Calculated properties

Formula  Symmetry  System  Functional  Result
CoNi2  Immm  -  r2SCAN  magnetic moment 1.09 μB/atom
tetragonal Cu<sub>2</sub>InGaTe<sub>4</sub>  I-4  temperature: 600, bands: hse06, carriers: holes, doping: 19  phonons at Γ and the response to a field (r²SCAN)  static permittivity, as AMSET was given it 13.9; polar phonon's effective energy 21 meV
cubic V<sub>3</sub>Sb  Pm-3m  -  r²SCAN, from the Fermi surface  mean plasma frequency 2.59 eV
cubic In<sub>3</sub>VO<sub>6</sub>  Ia-3  -  r²SCAN+U  magnetic moment 0.00 μB/atom
monoclinic Y<sub>6</sub>C<sub>2</sub>N  C2/m  -  G0W0 from r²SCAN  lifetime of electrons at 2 eV by G0W0 2.39 fs; inelastic mean free path of electrons at 2 eV by G0W0 1.0 nm; inelastic mean free path of electrons at 5 eV by G0W0 0.4 nm; lifetime of holes at 2 eV by G0W0 4.4 fs; inelastic mean free path of holes at 2 eV by G0W0 0.6 nm
trigonal CaLa<sub>2</sub>In<sub>3</sub>  P-3m1  -  r²SCAN, with independent particles  film's extinction coefficient k at 365 nm 2.38; film's refractive index n at 365 nm 1.55
orthorhombic Sr<sub>10</sub>Fe<sub>10</sub>O<sub>29</sub>  Pmmm  -  PBEsol+DMFT at 600 K with no U on the anions  daylight transmittance of a metal's 10 nm film by DMFT 56 %; weight of the conductivity under 0.5 eV by DMFT, as a share of the bands' 21 %; solar absorptance of a metal's flat surface by DMFT 69 %; absorption coefficient at 633 nm by DMFT 21.9 per μm; reflectance at 633 nm by DMFT 24 %; gap of the paramagnet in DMFT's optics 0.0 eV
orthorhombic Ag<sub>3</sub>SbSe<sub>4</sub>  Pmn2<sub>1</sub>  -  r2SCAN  electron-phonon coupling λ with 0.1 holes per atom in r2SCAN 0.51; logarithmic mean energy of the phonons that couple with 0.1 holes per atom in r2SCAN 5.8 meV; superconducting temperature by anisotropic theory with 0.1 holes per atom in r2SCAN 0.8 K; superconducting temperature with 0.1 holes per atom in r2SCAN 0.8 K
M-LiTa<sub>3</sub>O<sub>8</sub>  -  -  HSE06  calculated least direct gap 5.08 eV; calculated band gap with spin-orbit coupling 4.96 eV
tetragonal CuZn<sub>2</sub>GaTe<sub>4</sub>  I-42m  temperature: 900, carriers: holes, doping: 19  r2SCAN  longitudinal modulus, as AMSET was given it 88 GPa
hexagonal Zr<sub>5</sub>Si<sub>3</sub>B(21-30) slab  P6<sub>3</sub>/mcm  -  r2SCAN  work function 4.26 eV
orthorhombic Ca<sub>2</sub>IrPdP<sub>2</sub>  Pmc2<sub>1</sub>  -  r2SCAN  density 6.22 g/cm³; energy above competing phases 58 meV/atom; cohesive energy 4.77 eV/atom; states at Fermi level 0.62 per eV per atom